Calculated properties

We ran r²SCAN on HSE06 geometries on the complex formed by Sr on the Zr site and Cl on the O site in monoclinic ZrO2 (P21/c) (charge -2, spin 1/2, on the O site with 3 Zr at a mean 2.09 Å, about C1 symmetry, nucleus: Sr with 6 O at 2.28 to 2.52 Å and 1 Cl at 2.74 Å, part of the defect, 3.64 Å from the atom with the most spin) (remark: the isotropic part lacks core polarization) and found that its isotropic hyperfine interaction constant A_iso for ⁸⁷Sr is 0.20 MHz and its b(⁸⁷Sr) (hyperfine convention A∥ = a + 2b) is -0.09 MHz.
We ran ωB97M-V/C-PCM//B3LYP-D4 on Si–O bond cleavage in SiF3-OSi(OH)3 (a cluster model of SiO2) by F⁻ in aqueous solution (4 added explicit waters, c(etchant) = 1 mol/L, along the associative path) (remark: this method missed its lab check; the change with temperature is unreliable) and found that its log10 of the reaction rate per bond in 1/s from the Eyring equation at 80 °C with 1 M etchant is 5.7.
When Cl on S's site next to O on S's site in 2H-MoS2 (P63/mmc) (2H polytype, at the measured lattice, charge 0, Cs symmetry, local vibrational mode: the highest of 3, mainly a stretch of Mo-O) is calculated with r²SCAN, the fraction of the mode's kinetic energy localized on the defect's O atom is 0.82, the kinetic energy fraction of the mode localized on a Mo neighbor at 2.02 Å from the defect O is 0.10 and the inclination to the c axis of the motion of the oxygen atom in the defect is 39 degrees.
When anatase TiO2 with 1 Sc for Ti and 1 Cl for O in 16 formula units (lowest arrangement found, stress-free, space group Pm, the ideal anatase cell's axes a ≤ b, single domain at 0 K and fixed strain) is calculated with LDA (remark: the same calculation in r2SCAN+rVV10 missed its lab check; the cell is polar, so this may be a frozen ferroelectric's response), the ⟨ε_s⟩ is 44.4, the static relative permittivity along the a axis is 49.5, the total (electronic + ionic) dielectric constant along b is 58.2 and the static relative permittivity along the c axis is 25.5.
When Rh on the Nb site in NbN (P-6m2) is calculated with RPBE on r²SCAN geometries (remark: not checked against measurements), the defect formation energy of dissolved Rh, chemical potentials fixed by bulk Rh and bulk Nb is 3.48 eV.
When an ordered monolayer of the carboxylic acid C9H18O2 (R-COOH → RCOO* + ½ H2, R = octyl) on bare Al(111) surface is calculated with r²SCAN+rVV10 on rev-vdW-DF2 geometries (remark: this kind of calculation missed its lab check), the energetically most favorable coverage on a per-molecule basis (out of 3.63, 4.15 and 4.84) is 3.63 molecules/nm².
We ran r²SCAN+rVV10//rev-vdW-DF2 on SiH3Cl adsorbed on Si-terminated NiSi2(111) precovered with 15.6 Ni per nm² (1.15 nm² cell) (remark: the same calculation in rev-vdW-DF2 missed its lab check on clean surfaces; it binds differently on the clean surface) and found that its coverage-induced change in adsorption energy from the clean surface (positive if weaker) is -1.88 eV.
We ran r²SCAN+rVV10 on La on Cd's site in Mg3CdTe4 (P-43m) (an ordered alloy) and found that its number of unpaired electrons in the +1 charge state is 0.0 and its number of unpaired electrons in the 0 charge state is 1.
When the aqueous cleavage of the Si-Ge bond of Si(OH)2F-GeH3 (a cluster model of SiGe) by F⁻ (3 further explicit waters, etchant at 1 mol/L, associative path) is calculated with ωB97M-V/C-PCM//B3LYP-D4 (remark: this method missed its lab check), the ΔG of the reactant complex vs. separated reactants (25 °C) is 5.8 kJ mol⁻¹, the ΔG of TS1 for Si-F bond formation at 25 °C with respect to the separate reactants is 16.0 kJ mol⁻¹, the ΔG of the first intermediate (adduct) vs. separated reactants at 25 °C is -6.5 kJ mol⁻¹, the Gibbs energy at 25 °C of the second transition state, where the silicon–germanium bond breaks, referenced to infinitely separated reactants is 17.7 kJ mol⁻¹, the free energy of intermediate 2, with the bond cleaved and a new group on the centre, relative to the isolated reactants at 25 °C is -9.6 kJ mol⁻¹ and the Gibbs free energy change at 25 °C from the isolated reactants to the third transition state (transfer of hydrogen) is -4.5 kJ mol⁻¹.
When the complex formed by C on the O site and C on the O site in alpha-Al2O3 (R-3c) (charge 0, spin 1, about C1 symmetry, nucleus: Al with 5 O at 1.86 to 2.02 Å and 1 C at 2.05 Å, 2.95 Å from the atom with the most spin) is calculated with r²SCAN on HSE06 geometries, the ²⁷Al quadrupolar coupling constant is -4.99 MHz and the Voronoi spin population of the atom is 0.080 electrons.
We ran r²SCAN+rVV10 on rev-vdW-DF2 geometries on an ordered monolayer of the sulfonic acid C4H10O3S (R-SO3H → RSO3* + H*, R = butyl, H* on a surface anion) on clean wurtzite ZnO(10-10) (packing density 3.98 molecules/nm², 2 per supercell) (remark: this kind of calculation missed its lab check; such changes were mostly too negative) and found that its work function change upon coating (vacuum level shift, no band bending) is -0.57 eV.
When gaseous B(NH2)(NHtBu)2 (name: aminobis(tert-butylamino)borane) is calculated with ωB97M-V//ωB97X-D3(BJ), the proportion of N 2p character in the vertically ionised molecular orbital is 86 %, the proportion of C 2p character in the vertically ionised molecular orbital is 10 % and the root-mean-square orbital radius r_rms of the electron removed by vertical ionization is 1.9 angstrom.
We ran r²SCAN on C at the Σ5 (210)[001] symmetric tilt boundary in body-centred cubic W (interstitial, 1.11 solute atoms/nm²) and found that its d_min(C-W) is 2.11 angstrom, its Bader charge q_B of the C impurity is -1.72 e and its Δδ_n (normal expansion, relative to clean GB) is 0.03 angstrom.
We ran optB88-vdW//rev-vdW-DF2 on the decomposition of Al(C2H5)3* to Al(C2H5)2* + C2H5* on C2H5-covered Al/Ir-terminated IrAl(110) at 3.9 C2H5/nm² (supercell area of 1.02 nm²) (remark: the same calculation in rev-vdW-DF2 missed its lab check on clean surfaces' barriers) and found that its transition-state energy relative to the gas-phase reactant is -0.92 eV.
We ran r²SCAN on an O atom (bonded to 3 In and 1 Zn; 2.94 Å from the defect) at an O vacancy (charge 0; the missing O was bonded to 1 In and 2 Zn; nearest metals Zn at 1.6 Å, Zn at 1.6 Å, In at 1.8 Å, In at 3.1 Å and In at 3.6 Å) in amorphous indium zinc oxide with an atomic In:Zn ratio of 5:1 (remark: not checked against measurements; a learned potential made the glass; with the core hole its sign may differ) and found that its O 1s binding energy shift in the initial-state approximation, relative to the O mean in the pristine film is 0.15 eV and its O 1s BE shift (initial state only, same atom, defective minus pristine) is -0.01 eV.
We ran transition-state theory on HSE06//r²SCAN+rVV10 on a lone Sb adatom on an octahedrally coordinated (1T) HfS2 monolayer (remark: the same calculation in r2SCAN+rVV10 missed its lab check on barriers; the prefactor is assumed, and may be tenfold off) and found that its hopping rate per path in the easiest direction at 25 °C is 9.1e+07 s⁻¹, its hopping rate per path in the easiest direction at 100 °C is 1.1e+09 s⁻¹, its hopping rate per path in the easiest direction at 250 °C is 1.9e+10 s⁻¹ and its hopping rate per path in the easiest direction at 400 °C is 1e+11 s⁻¹.
When oxygen vacancy near the a-HfO2/a-SiO2 interface (model 2) (5.3 Å into the amorphous SiO2 from interface 1, total charge 0, reaction: Si-Si + a free H atom → Si• + H-Si, or a bridge of H) is calculated with r²SCAN+rVV10 + transition-state theory with a kT/h prefactor (remark: one path at one site in one model; not checked against measurements), the log10 of the ZPE-corrected reverse rate constant in s⁻¹ at 125 °C is -7.7 and the log10 of the ZPE-corrected reverse rate constant in s⁻¹ at 400 °C is 0.9.
When Ta_i diffusion in TiB2 (P6/mmm) is calculated with optB86b-vdW on r²SCAN geometries (remark: not checked against measurements; may not be converged with the cell's size), the formation energy of the highest transition state for Ta migration, referenced to bulk Ta is 14.81 eV.
When O on N's site next to Zr on Al's site in wurtzite AlN (P63mc) (charge 0, spin 1, about Cs symmetry, nucleus: N with 4 Al at 1.91 to 1.93 Å and 1 Zr at 2.69 Å, 2.69 Å from the atom with the most spin) is calculated with HSE06 (remark: the ground state is unsure), the nitrogen-14 hyperfine interaction tensor eigenvalue closest to zero is 6.00 MHz, the principal component of A(¹⁴N) with the second-largest magnitude is 8.04 MHz, the A(¹⁴N) principal value (largest in magnitude) is 9.19 MHz and the part of the ¹⁴N hyperfine constant a_iso due to core-electron spin polarization is -0.91 MHz.
We ran PBEsol on HSE06 geometries on the complex formed by a F interstitial and Al on the Si site in 4H-SiC (P63mc) (4H polytype, charge -1, spin 1/2, on the hexagonal site of Si, about C1 symmetry, nucleus: Al with 1 F at 1.77 Å and 3 C at 1.94 to 1.99 Å, part of the defect, 2.44 Å from the atom with the most spin) (remark: this charge is never the stable one) and found that its ²⁷Al quadrupolar coupling constant is 20.0 MHz and its Voronoi spin population of the atom is 0.044 electrons.
When the reaction O-H* + O-GeCl3* → (O)2GeCl2* + HCl (later ligand exchange; following O-H* + GeCl4 → O-GeCl3* + HCl; the grafted Ge is bonded to one O of the surface) on amorphous SiO2 with 4.1 OH per nm² (1.45 nm² cell) is calculated with ωB97M-V//r²SCAN+rVV10 (remark: r2SCAN+rVV10 missed its lab check on barriers; a higher saddle may lie on the way; one patch of a glass that a learned potential made), the activation energy barrier (E_a) is 1.41 eV and the energy barrier of the reverse surface reaction, from adsorbed products is 0.98 eV.
We ran LC-ωPBE on a Ge dangling bond backed by two Si and one Ge near the interface of SiO2 on relaxed Si0.5Ge0.5(001) (1.4 Å into the Si0.5Ge0.5 from interface 1, total charge 0, reaction: Ge• + HF → Ge-F + H) (remark: one path at one site in one model; the released atom ends up bonded, not free; not checked against measurements) and found that its energy barrier from the initial state to the transition state is 1.93 eV, its reverse activation energy is 1.39 eV and its E_FS − E_IS is 0.54 eV.
When the complex formed by a Li interstitial and N on the O site in monoclinic HfO2 (charge state +1, total spin 1/2, O site with CN = 3 (avg. O–Hf 2.08 Å), point group ≈ C1) is calculated with r²SCAN on HSE06 geometries (remark: this charge is never the stable one), the combined contribution of all hafnium atoms to the net spin magnetisation is -0.01 electrons, the combined contribution of all lithium atoms to the net spin magnetisation is 0.00 electrons, the combined contribution of all nitrogen atoms to the net spin magnetisation is 0.82 electrons and the combined contribution of all oxygen atoms to the net spin magnetisation is 0.18 electrons.
When gaseous [MgF2]2 (name: magnesium difluoride dimer) is calculated with CCSD(T)//ωB97X-D3(BJ) (remark: not checked against measurements), the adiabatic IP is 12.36 eV, the VEA is 0.51 eV, the adiabatic electron affinity (rearranged anion) is 1.33 eV and the VDE of the rearranged anion is 2.37 eV.